Calculations on the recoil ejection of F from the surface of hydrogen-terminated silicon (111) surface (one H per topmost atom) after uptake of 3.5 HF per square nanometer (1.15 nm² slab at 0 K, F launched along the outward normal from 0.28 Å below the top atom, 1 bond to substrate Si) with r2SCAN (remark: Bader's method divides the host's own bonds unreliably) yield a mean Bader charge of the Si bonded to it (before the kick) of 2.10 e.